{"formula": "Pbcn Hf0.5Zr0.5O2 (011) slab in vacuum (12 cation layers)", "case": "Miller indices referred to a 4.9 × 5.7 × 5.2 Å cell, alternating Hf and Zr planes, clean surface", "xc": "r2SCAN+rVV10", "remark": "not checked against measurements", "mean cation Bader charge in cation layer 7 (counted from the face with the higher vacuum level) [e]": 2.68, "mean cation Bader charge in cation layer 8 (counted from the face with the higher vacuum level) [e]": 2.68, "mean cation Bader charge in cation layer 9 (counted from the face with the higher vacuum level) [e]": 2.68, "mean cation Bader charge in cation layer 10 (counted from the face with the higher vacuum level) [e]": 2.68, "mean cation Bader charge in cation layer 11 (counted from the face with the higher vacuum level) [e]": 2.65, "mean cation Bader charge in cation layer 12 (counted from the face with the higher vacuum level) [e]": 2.57}
{"formula": "substrate-free ZrO2 film with a thickness of 8 cation layers, cut parallel to the (011) plane of the polar Pca21 crystal", "case": "polar axis ∥ c, 1×2 cell (76 Å²), F⁻ added on the (+) face and O→F substitution on the (−) face, 1 each per cell", "xc": "r2SCAN+rVV10", "remark": "not checked against measurements; it may have no barrier to the lower form; only metastable", "mean cation Bader charge in cation layer 7 (counted from the polarization's positive face) [e]": 2.67, "mean cation Bader charge in cation layer 8 (counted from the polarization's positive face) [e]": 2.63}